First-principles data

- Ba₂IrCu in Amm2: DFT (r2SCAN) bulk modulus K 34 GPa
- Na2ZnGeSeS3 in Cm: SCAN calculated lowest direct band-gap energy E_dir 1.638 eV
- SrCu₂ in I4₁/amd: DFT (r2SCAN) density of states within about 0.2 eV of the Fermi energy 0.407 states/eV per atom, ħω_p (directional average) 4.397 eV, unscreened plasma energy in the basal plane 3.847 eV, Drude plasma energy ħω_p along the c axis 5.328 eV, orientationally averaged ρλ figure of merit 17.19 10⁻¹⁶ Ω m², in-plane ρ0 × λ (⊥ c) 23.61 10⁻¹⁶ Ω m²
- TiNb₃C₄ in Pm3̄m, on the lattice of Nb3CrC4: rSCAN density of states within about 0.2 eV of the Fermi energy 0.320 states/eV per atom
- LaFe2In2B in P4/mmm: vdW-DF-cx density of states within about 0.2 eV of the Fermi energy 0.752 states/eV per atom
- Rb₂MgICl₃ in Immm: AK13 CBM effective mass 0.75 m_e
- Sr₃CaSe₈ in P2, +2.4% uniaxial strain along [001]: DFT (r2SCAN) atomic volume 28.6 Å³ per atom
- GaB2N2Sb in P3m1: BEEF-vdW atomic volume 13.7 Å³ per atom